## underdense amorphous InGaZnO₄ of density 5.24 g/cm³, O atom (neighbours Zn at 1.96 Å (which has 4 O), In at 2.09 Å (4 O), In at 2.15 Å (5 O), Zn at 2.26 Å (4 O); 3.34 Å from the defect) at an O vacancy holding two H (charge 0; as two H on metals; the missing O was bonded to 1 In, 1 Ga and 1 Zn; nearest metals Ga at 1.7 Å, Zn at 2.0 Å, In at 2.6 Å, Zn at 3.0 Å and In at 3.6 Å)
HSE06 on r2SCAN geometries results
remark: such values missed their lab check; a learned potential made the glass; includes a lasting rearrangement of the glass
¹⁷O NMR quadrupolar coupling parameter C_Q: 4.42 MHz
asymmetry parameter of the nuclear quadrupole interaction: 0.15

## SiF₃-C₆H₅ in an aqueous medium, before any attack on the bond shown by the dash
ωB97M-V/SMD//B3LYP-D4 results
Wiberg bond order between the central Si and the leaving C: 0.80
IAO-derived charge of the silicon center: 2.03 e
IAO charge q(C) of the leaving atom: -0.51 e
E_HOMO: -9.658 eV
LUMO energy (may be a diffuse state): 0.837 eV

## amorphous In-Ga-Zn oxide (In:Ga:Zn = 2:3:1), In atom (neighbours O at 2.07, 2.19, 2.24, 2.29, 2.48 and 2.63 Å; H at 1.91 Å; nearest metal Ga at 3.20 Å; 1.91 Å from the defect) at an O vacancy holding one H (charge +1; as H on metal; the missing O was bonded to 3 In and 1 Ga; nearest metals In at 2.3 Å, In at 2.4 Å, Ga at 2.4 Å, In at 2.5 Å and Ga at 2.8 Å)
LAK ΔSCF on r2SCAN geometries results
remark: not checked against measurements; a learned potential made the glass; without the cell's charged background, about 0.2 eV higher per unit of positive charge
ΔBE(In 3d) relative to the In mean in the defect-free film: 0.10 eV

## gaseous HF, name: hydrogen fluoride
binary-encounter-Bethe (BEB) theory on G0W0 levels//ωB97X-D3(BJ) results
remark: not checked against measurements
ionization rate constant K_iz for Maxwellian electrons at T_e = 2 eV: 3e-18 m³/s
ionization rate constant K_iz for Maxwellian electrons at T_e = 3 eV: 6.1e-17 m³/s
ionization rate constant K_iz for Maxwellian electrons at T_e = 5 eV: 7.9e-16 m³/s
ionization rate constant K_iz for Maxwellian electrons at T_e = 10 eV: 6.8e-15 m³/s

## hydroxylated wurtzite ZnO(0001), with 5.6 bridging OH per nm², recoil ejection of Zn from the surface, kick along the outward normal to the Zn atom, which has 4 Zn-O bonds to the surface and lies 2.37 Å below the highest atom, 1.08 nm² cell at 0 K, one trajectory after a recoil of 12.24 eV, the departing fragment being the kicked atoms with any ligands that hung on them, less any that have broken away
r2SCAN molecular dynamics results
magnetic moment within the departing fragment's atomic spheres at 91.23 fs: 0.33 Bohr magnetons
magnetic moment within the departing fragment's atomic spheres at 109.23 fs: 0.29 Bohr magnetons
magnetic moment within the departing fragment's atomic spheres at 127.23 fs: 0.26 Bohr magnetons

## hydroxylated β-Ga₂O₃(010) (5.8 terminal OH/nm², 5.8 bridging OH/nm²), surface Ga atom (bonded to 5 O, and to O of the adsorbate; 1.8 Å below the adsorbate-free surface's top heavy atom) beside the adsorbed product of the step O-GaMe2* + H2O → O-GaMe(OH)* + CH4 (earlier: GaMe3 binds at O-H and loses Me as CH4), coverage 0.73 per nm²
r2SCAN ΔSCF on r2SCAN+rVV10 geometries results
remark: its lab check passed, but had no case like this; the product may have lower forms
Ga 2p3/2 BE shift from the substrate signal: -0.20 eV
initial-state term of ΔE_B(Ga 2p3/2) relative to the substrate line: -0.44 eV
final-state component of the Ga 2p3/2 CLS (referenced to the substrate line): 0.24 eV

## non-crystalline SiO₂ with F, in reconstructed form, one impact of a neutral 50 eV Ar atom, incident at 30° from the normal, on a line that passes 1.22 Å from F at the top and 0.88 Å from O 3.1 Å below the top, slab at 0 K, depths below the host's highest atom, negative above it
r2SCAN molecular dynamics results
remark: one trajectory, not a mean; a learned potential made the glass
net potential-energy increase ΔE_p after 27.7 fs: 2.65 eV
net potential-energy increase ΔE_p after 32.4 fs: 4.60 eV
net potential-energy increase ΔE_p after 49.6 fs: 21.47 eV
net potential-energy increase ΔE_p after 53.8 fs: 19.23 eV
net potential-energy increase ΔE_p after 90.7 fs: 22.28 eV
net potential-energy increase ΔE_p after 127.4 fs: 24.55 eV

## amorphous Hf2Si2O5N2, reaction Si-O + H2 → Si-H + H-O of one molecule with one Si-O bond, mean over 3 typical bonds
rev-vdW-DF2 on r2SCAN+rVV10 geometries results
remark: barely checked against measurements; a learned potential made the glass; probably about 0.2 eV too low, to judge by coupled cluster on molecules; the search is unsure in glasses with a metal; at some sites the attacked bond doesn't fully break; the search may have missed a lower form; at some sites a higher saddle may lie on the way
transition-state energy relative to the gas-phase molecule and pristine glass: 2.59 eV
activation barrier ΔE‡ referenced to the molecule's most stable precursor state at the bond: 2.42 eV

## Si₄₆N₃₂C₂₆H₂₈ model of a-SiCN:H at 21 at% H, reaction Si-N + H2 → Si-H + H-N of one molecule with one Si-N bond, at one 1.94 Å bond picked for a low transition state, with the attacked Si bonded to 2 N and 2 C, and the leaving N to 3 Si at angles of 103° and 144° to the bond, at the transition state
r2SCAN+rVV10 results
remark: the glass is a bond-switching model
Bader charge on the attacked Si atom: 2.79 e
net atomic charge of the leaving N from Bader analysis: -2.13 e
Bader charge on the attacking H atom of the molecule: -0.37 e
q_Bader(transferred H): 0.26 e

## rearranged bare C54-TiSi₂(001) carrying 3.8 adsorbed O per nm², reaction 1/2 O2(g) → O(surface), 1.57 nm² cell
RPBE//r2SCAN+rVV10 results
remark: not checked against measurements; a rebuilt layer, which a real surface needn't reach
mean energy of reaction for building up this coverage from zero: -3.53 eV
mean energy of reaction for raising the coverage from 0.6 per nm² to this value: -3.48 eV

## monoclinic hafnium oxide, pair made of Hf-site Zr and Hf-site La, charge 0, spin 1/2, about C1 symmetry, nucleus: O with 1 O at 2.09 Å and 4 Hf at 2.19 to 2.46 Å, 2.09 Å from the atom with the most spin
r2SCAN on HSE06 geometries results
e²qQ/h for ¹⁷O: -6.47 MHz
spin-up minus spin-down electron count in the atom's Voronoi cell: 0.424 electrons

## one Sb interstitial in phosphorus-doped silica glass with one P per eight Si, charge 0, mean over cells' lowest sites
r2SCAN results
remark: this method missed its lab check; the glass is a bond-switching model
nearest-neighbor distance of Sb: 2.42 angstrom